Simulation summary

perovskite-type LaAlO<sub>3</sub>, (001) film at +1% biaxial strain, space group Imma, pseudocubic axes a ≤ b, single domain at 0 K and fixed strain | PBEsol (remark: not checked against measurements) | lowest principal static permittivity 25.4 | middle principal static permittivity 26.2 | highest principal static permittivity 32.7
rutile TiO2 with 2 Al for Ti and 1 O vacancy in 8 formula units, lowest arrangement found, (100) film at +2% biaxial strain, space group P1, the ideal rutile cell's axes, single domain at 0 K and fixed strain | r2SCAN+rVV10 with PBEsol's Born charges and ε∞ (remark: this method missed its lab check; undoped rutile TiO2 comes out much too soft) | lowest principal static permittivity 27.0 | middle principal static permittivity 30.6 | highest principal static permittivity 88.9